formula; space group; case; method; remark; result
vacancy-ordered double perovskite Rb2SeBr6; -; uniaxially strained by +2.4% along [111]; r2SCAN; -; "E(ε) − E(0) 1.199 meV/atom; tension-positive uniaxial stress 0.508 GPa"
B6As5Sb; Pm; -2% biaxial strain in the (100) plane; PET-OMat-S (machine-learned potential); -; "E(ε) − E(0) 11.45 meV/atom; average in-plane stress (tensile positive) -6.427 GPa"
2H-indium(III) arsenide; -; uniaxially strained by +1% along [0001]; rMS-RPBEl; -; "E(ε) − E(0) 0.846 meV/atom; tension-positive uniaxial stress 1.004 GPa"
Cd5SSeTe3; Cm; +3% biaxial strain in the (001) plane; PET-OMat-S (machine-learned potential); -; "E(ε) − E(0) 7.308 meV/atom; average in-plane stress (tensile positive) 1.199 GPa"
rubidium magnesium copper telluride (RbMgCuTe2); I-4m2; uniaxially strained by +2% along [110]; PET-OMAD-S (machine-learned potential); -; "E(ε) − E(0) 0.999 meV/atom; tension-positive uniaxial stress 0.532 GPa"
Cu3AgZn2Si2Te8; C2; under biaxial strain of +1% in the (010) plane, other dimensions fixed; PET-OMAD-S (machine-learned potential); -; "E(ε) − E(0) 1.920 meV/atom; average in-plane stress (tensile positive) 1.114 GPa"
intermetallic MnRu3; Pmmn; ε_biax = -2.4% in the (001) plane; PET-OMat-S (machine-learned potential); -; "E(ε) − E(0) 28.21 meV/atom; average in-plane stress (tensile positive) -14.92 GPa"
barium arsenide (Ba5As3); P63/mcm; ε_biax = +3% in the (0001) plane; MACE-MPA-0 (machine-learned potential); -; "E(ε) − E(0) 12.35 meV/atom; average in-plane stress (tensile positive) 1.645 GPa"
barium calcium telluride (Ba4CaTe5); R-3m; ε_biax = +3% in the (0001) plane; PET-OMat-S (machine-learned potential); -; "E(ε) − E(0) 10.30 meV/atom; average in-plane stress (tensile positive) 1.272 GPa"
Zr2Nb2Ge3; C2/m; +2.25% biaxial strain in the (001) plane, other dimensions held; SevenNet-0 (machine-learned potential); -; "E(ε) − E(0) 16.60 meV/atom; average in-plane stress (tensile positive) 6.022 GPa"
intermetallic AuAl8; I4/mmm; ε_biax = -1.5% in the (100) plane; MACE-MPA-0 (machine-learned potential); -; "E(ε) − E(0) 2.037 meV/atom; average in-plane stress (tensile positive) -1.286 GPa"
chalcopyrite AIS; I-42d; ε_biax = +0.75% in the (001) plane; r2SCAN; -; "E(ε) − E(0) 0.346 meV/atom; average in-plane stress (tensile positive) 0.309 GPa"
B2 PdAl; Pm-3m; ε_biax = +0.8% in the (001) plane; r2SCAN; doubtful: the k-mesh, or the interpolation on it, may be too coarse; "E(ε) − E(0) 0.300 meV/atom; average in-plane stress (tensile positive) 0.648 GPa"
barium copper oxide (BaCu2O2); I41/amd; +3% axial strain along [001] at fixed cross-section; SevenNet-l3i5 (machine-learned potential); -; "E(ε) − E(0) 6.410 meV/atom; tension-positive uniaxial stress 3.816 GPa"
W3Se3S2Te; Cm; +6.75% [100]/[010] shear strain; MACE-MPA-0+D3(BJ) (machine-learned potential); -; "E(ε) − E(0) 21.95 meV/atom; shear stress component 5.112 GPa"
MoNi9As2; P4/mmm; +3.6% biaxial strain in the (110) plane, other dimensions held; SevenNet-l3i5 (machine-learned potential); -; "E(ε) − E(0) 31.54 meV/atom; average in-plane stress (tensile positive) 10.85 GPa"
SnPb4S2Te3; I4mm; +1.6% biaxial strain in the (001) plane; r2SCAN; -; "E(ε) − E(0) 5.709 meV/atom; average in-plane stress (tensile positive) 1.756 GPa"
In6GaAs6Sb; R3m; ε_biax = +3.6% in the (0001) plane; BEEF-vdW; -; "E(ε) − E(0) 20.96 meV/atom; average in-plane stress (tensile positive) 2.894 GPa"
Ti2GaC MAX phase; -; ε_biax = +3% in the (11-20) plane; SevenNet-0 (machine-learned potential); -; "E(ε) − E(0) 18.50 meV/atom; average in-plane stress (tensile positive) 6.899 GPa"
Ti3VB4; Cm; +1.5% uniaxial strain along [100], other dimensions held; SevenNet-l3i5 (machine-learned potential); -; "E(ε) − E(0) 2.379 meV/atom; tension-positive uniaxial stress 4.968 GPa"
Rb2SbSeCl5; I4mm; +3.38% [110]/[001] shear strain; PBEsol; -; "E(ε) − E(0) 0.811 meV/atom; shear stress component 0.262 GPa"
Sr3Sb2O8; R-3m; -1% biaxial strain in the (0001) plane; PET-OMAD-S (machine-learned potential); -; "E(ε) − E(0) 1.080 meV/atom; average in-plane stress (tensile positive) -1.127 GPa"
CsCoS2; Immm; -2.25% biaxial strain in the (100) plane, other dimensions held; PET-OMat-S (machine-learned potential); doubtful: it relaxed to a cell whose proportions differ from the given one's by over 8%; "E(ε) − E(0) 4.136 meV/atom; average in-plane stress (tensile positive) -1.017 GPa"
Hf2Pt2S3Se5; P3m1; -1% uniaxial strain along [1-100]; PET-MAD-S 1.6+D3(BJ) (machine-learned potential); -; "E(ε) − E(0) 0.732 meV/atom; tension-positive uniaxial stress -1.102 GPa"